First-principles data

When a sheet of Zr2Te3Se is calculated with DFT-HSE06 (remark: doubtful: it includes the strain energy of another functional's geometry), the enthalpy of mixing from the two-dimensional end members ZrTe2 and ZrSe2 of the same structure type is 10.54 meV per atom.